Computed values

Within PBEsol, SbGaPAs (Pmm2, no. 25) is found to have a density ρ of 4.785 g/cc, a mean distance to the closest neighbouring atom of 2.469 Å, a lattice parameter a of 3.916 Å, a unit-cell edge length b of 4.084 Å, a unit-cell edge length c of 6.453 Å and a mean Sb-site bond distance (CN = 4) of 2.736 Å. Within r2SCAN, Ba4Zr3SnO12 (P4/mmm, no. 123) (ε_biax = -2% in the (001) plane) is found to have an electron effective mass of 0.58 m0. MnAg3 (Cmmm) was studied in PBEsol (remark: not the ground state), where its net magnetization equals 1.01 Bohr magnetons per atom. WZrS4 (P-6m2, no. 187) (ε_biax = +1.5% in the (0001) plane) was studied in PBE+D3(BJ) (remark: doubtful: the k-mesh, or the interpolation on it, may be too coarse), where its density of electronic states g(E) within roughly 0.2 eV on either side of the Fermi level equals 0.191 states/eV per atom. Within PBE+D3(BJ), indium monosulfide (InS) (C2/m, no. 12) (ε_biax = +1% in the (010) plane) is found to have a ΔE vs. the undeformed cell of 1.273 meV per atom and a mean biaxial stress (tension positive) of 0.968 GPa. Al2PSb (R3m, no. 160) (+2.4% [1-100]/[11-20] shear strain) was studied in SevenNet-l3i5+D3(BJ) (machine-learned potential), where its min. optical phonon freq. at Γ (imag. as negative) equals 78.57 cm-1. As measured, unstrained Cu2O (Pn-3m) has a density of 6 g/cm³ (293 to 298 K). cuprous oxide (Cu2O) (Pn-3m, no. 224) (+0.75% strain applied along the [001] axis) was studied in PBE, where its density ρ equals 5.885 g/cc, its mean distance to the closest neighbouring atom equals 1.872 Å, its minimum first-shell distance around O equals 1.872 Å, its first-shell O bond distance (max.) equals 1.872 Å and its mean transverse strain ε_trans equals -0.347 %. Within PBE+U, Ba4La2Fe7O15 (Cmmm, no. 65) is found to have a formation energy from the elements of -2.38 eV atom⁻¹. Nb2W2Se7Te (Cm, no. 8) (ε_biax = +1.5% in the (100) plane) was studied in GFN1-xTB (tight binding), where its average volume per atom equals 18.7 Å³/atom. Within LDA, As2Te2S (R3m) is found to have a computed energy band gap of 0.22 eV. Within EAM (force field), CoCu3Al3 (R3m, no. 160) (remark: doubtful: it relaxed to a cell whose proportions differ from the given one's by over 8%) is found to have a Voigt–Reuss–Hill shear modulus of 27.98 GPa, an E_Hill of 76.09 GPa, a C11 of 136.4 GPa, a C12 of 68.43 GPa, a C13 of 61.05 GPa and a C33 of 159.8 GPa. In3GaP3Bi (Pmm2, no. 25) was studied in PET-MAD-S 1.6 (machine-learned potential), where its min. optical phonon freq. at Γ (imag. as negative) equals 41.55 cm-1. PtNiAl2 (Pmn21) (-2% biaxial strain in the (100) plane) was studied in SevenNet-0 (machine-learned potential), where its average volume per atom equals 13.8 Å³/atom. Within PBE, LuRh3Ni3P4 (P-6m2, no. 187) is found to have a formation energy from the elements of -0.75 eV atom⁻¹. Within PBEsol, a free-standing 2D crystal of HfPtSSe3 (remark: doubtful) is found to have an ionisation energy of 5.37 eV. Within r2SCAN, strontium aluminum tantalate (Sr2AlTaO6) (P4/mmm, no. 123) (pressurized to 6 GPa) is found to have a computed lowest direct bandgap of 1.996 eV.